crystal	symmetry	system	functional	remark	result	experiment
CaGeIr2Si	I4mm, No. 107	-	HSE12s	-	near-Fermi-level density of states (DOS, window half-width ≈ 0.2 eV) 0.211 states/eV per atom	-
LiBiTi2O6	P4mm	-	r2SCAN+D3(BJ)-ATM	-	E_f -2.7 eV per atom	-
Ca2N2Pt	I4/mmm, No. 139	-	DFT-r2SCAN	-	calculated VBM–CBM gap 0.0 eV	-
Cl6InScTl2	R3, No. 146	-	DFT-PBEsol	without LO-TO splitting	highest-frequency Γ mode without LO–TO splitting 269 cm⁻¹	-
I4Na2Pb	Cmmm, No. 65	-	DFT-PBEsol	-	ε(0) 10	-
La3OY	Pm-3m, No. 221	at 0.5 gigapascals	AM05	-	near-Fermi-level density of states (DOS, window half-width ≈ 0.2 eV) 0.836 states/eV per atom	-
HfMoO6V2	R3, No. 146	-	DFT-r2SCAN	doubtful: the gap is so narrow that the bands may be inverted	directionally averaged hole effective mass (harmonic mean) 4.497 m_e	-
InN2Ti4Zn	P-6m2, No. 187	uniaxially strained by -2% along [1-100]	DFT-r2SCAN	without LO-TO splitting	highest-frequency Γ mode without LO–TO splitting 617 cm⁻¹	-
Pd2Ta	Immm, No. 71	-2.25% (100) biaxial strain	SevenNet-l3i5 (machine-learned potential)	without LO-TO splitting	highest-frequency Γ mode without LO–TO splitting 217 cm⁻¹	-
Cs2CaMgF6	Fm-3m	-	DFT (LDA)	doubtful: it includes the strain energy of another functional's geometry	E_f -3.6 eV per atom	-
BaCu2Sb2	P4/nmm, No. 129	-	DFT-HSE06	-	near-Fermi-level density of states (DOS, window half-width ≈ 0.2 eV) 0.289 states/eV per atom	-
Ag2CdS2Se2Si	Fmm2, No. 42	-	PBEsol+D3(BJ)	-	m_e* 0.13 m_e	-
beta-ditantalum hydride	-	-	DFT-PBEsol	-	E_f -0.2 eV per atom	Ta2H (phase not stated): formation enthalpy = -32.6 kJ/mol, or -0.113 eV/atom (single crystal, 298 K)
AgAu2Zn	P4/mmm, No. 123	-	DFT-r2SCAN	-	near-Fermi-level density of states (DOS, window half-width ≈ 0.2 eV) 0.259 states/eV per atom; ⟨v_F⟩ 11.00 10⁵ m/s	-
BeHg2ZnTe4	R3m	-1.2% biaxial strain in the (10-10) plane	DFT-PBEsol	without LO-TO splitting	highest-frequency Γ mode without LO–TO splitting 466 cm⁻¹	-
BiGd2O2	I4/mmm, No. 139	+2% (001) biaxial strain	DFT-HSE06	-	calculated VBM–CBM gap 0.0 eV	-
AgCdCuGeSSe3	P1, No. 1	-	DFT-HSE06	-	E_f -0.4 eV per atom	-
Ag3Se4V	P-43m, No. 215	-	DFT-r2SCAN	-	lowest zone-center optical phonon frequency (negative if imaginary) 32.75 cm⁻¹; mean phonon thermal conductivity κ_ph at a temperature of 300 K 1.337 W/m·K; average lattice thermal conductivity of the isotopically pure crystal at 300 K 1.339 W/m·K	-
Mo3N5Ta2	P-6m2, No. 187	-	PET-OMat-S (machine-learned potential)	-	Hill shear modulus 171.5 GPa; Young's modulus (Voigt–Reuss–Hill average) 442.5 GPa; C11 588.3 GPa; C12 211.9 GPa; C13 227.5 GPa; C33 659.4 GPa	-
rocksaline MgMoN2	-	+2% (0001) biaxial strain	DFT (LDA)	-	calculated minimum direct band gap 1.505 eV	-
TiSi2C3	P3m1	-	TASK	-	directionally averaged hole effective mass (harmonic mean) 0.811 m_e	-
Cd5Se4Te	I4/m, No. 87	-	WC	-	near-Fermi-level density of states (DOS, window half-width ≈ 0.4 eV) 0.366 states/eV per atom	-
BaSrPt2As2	P-3m1	-	DFT-PBEsol	-	bulk resistivity at room temperature 66 μΩ cm	-
Fr2O4PdPt	Amm2, No. 38	-	BEEF-vdW	-	near-Fermi-level density of states (DOS, window half-width ≈ 0.4 eV) 0.761 states/eV per atom	-